Calculated properties

TaCo2Ni, (100) film, about 9 Å thick, with Ir for the outermost Co; HSE06; total magnetic moment per atom: 0.47 μB per atom
MnTe2 (manganese ditelluride) (P-3m1), two-dimensional structure, 2-layer slab; rVV10; total magnetic moment per atom: 0.96 μB per atom